[HSE06 hybrid DFT] SnMoSe4, Cl substituting for Se (next to 2 Mo and 1 Sn) in a sheet, 1 in 24 (remark: doubtful): WF = 5.71 eV
[r2SCAN meta-GGA] Ga3NAsSb (space group No. 8), (010) surface plane, 5.7 Å thick: computed energy gap = 0.84 eV
[SCAN+rVV10] InGa2P2Sb (space group No. 8), (010) surface plane, 4.1 Å thick: ionization potential = 5.44 eV
[DFT-LDA] zirconium molybdate (space group No. 12), Hf_Zr center, site fraction 1/4 (remark: doubtful: it includes the strain energy of another functional's geometry): substitution energy = 0.16 eV
[HISS] AlPtNi12Cu2 (space group No. 139): computed energy gap = 0.00 eV
[r2SCAN meta-GGA] Sc2Fe3Al (space group P63/mmc), (10-10) surface, 12.9 Å film: computed energy gap = 0.00 eV
[DFT (PBEsol)] ZrMn6AlIn4Sn (space group P-6m2): net magnetic moment μ = 0.98 μB per atom
[r2SCAN meta-GGA] Fe2CoPdNi2 (space group No. 12), (100) surface plane, 15.1 Å thick: electronic DOS in a window of about ±0.2 eV centered on the Fermi energy = 0.729 states/eV per atom, spin polarization near E_F = -62.81 %, maximum atom-resolved spin moment = 3.251 μ_B
[r2SCAN meta-GGA] ordered Ga0.75In0.25As0.875Sb0.125 (space group No. 8): E_form = -0.38 eV/atom
[HISS] Hf2CrIn (space group No. 123), Sn_In center, site fraction 1/8: electronic DOS in a window of about ±0.4 eV centered on the Fermi energy = 0.324 states/eV per atom
[DFT (PBEsol)] In8BiAs9 (space group No. 1), dopants close together (remark: doubtful): E(pair) − E(isolated defects) = 0.027 eV
[r2SCAN meta-GGA] HfZrMoGe2 (space group No. 65): mean separation ⟨d⟩ between zirconium and its 6 closest neighbors = 2.782 Å